Calculated properties

a Ge dangling bond (backed by two Si and one Ge) near the interface of SiO2 on relaxed Si0.25Ge0.75(001), 0.9 Å into the Si0.25Ge0.75 from interface 1, total charge 0, reaction: Ge• + HF → Ge-F + H; HISS (remark: one path at one site in one model; the released atom ends up bonded, not free; an end point may not be fully relaxed; the products have a lower arrangement; not checked against measurements); reverse barrier: 1.06 eV; reaction energy (final less initial state): 0.46 eV